First-principles data

tetragonal Al4 Ir5 Zr1 (#123) by DFT (r2SCAN) => cell volume per atom 14.2 Å3/atom
Ag3Zn7Al2 (P2/m) by DFT (r2SCAN) => cell volume per atom 16.0 Å3/atom
tetragonal Ba1 Ga1 Pd2 Sn1 (#129) by DFT (r2SCAN) => cell volume per atom 23.1 Å3/atom
triclinic C₈H₁₄N₂O₇ (#2) by r2SCAN+rVV10 => cell volume per atom 8.3 Å3/atom